Computed values

According to transition-state theory on rev-vdW-DF2//r2SCAN+rVV10 (no better than guessing on published processes), the initial uptake of tetraisopropoxohafnium with no inhibitor on uncovered Cu(111) compared with OH/NH-terminated β-Si3N4(0001) (6.0 and 6.0 per nm² respectively) (precursor partial pressure 10 Pa) (remark: this method missed its lab check on sticking probabilities; first steps on ideal surfaces, not a film's selectivity; the limits are for a further step that takes 1 s or no time; the slab has a lower form; this approach missed its lab check on selectivity; uptake on Cu(111) may be too high) has a lower bound of log10 of the Cu(111)-to-hydroxylated-Si3N4 uptake-rate ratio at 150 °C of -2.8, a lower bound of log10 of the Cu(111)-to-hydroxylated-Si3N4 uptake-rate ratio at 250 °C of -3.8, a lower bound of log10 of the Cu(111)-to-hydroxylated-Si3N4 uptake-rate ratio at 350 °C of -3.7, a log₁₀ of uptake rate on Cu(111) over hydroxylated Si3N4 (upper limit, 150 °C) of 0.0, a log₁₀ of uptake rate on Cu(111) over hydroxylated Si3N4 (upper limit, 250 °C) of -0.6 and a log₁₀ of uptake rate on Cu(111) over hydroxylated Si3N4 (upper limit, 350 °C) of -1.0.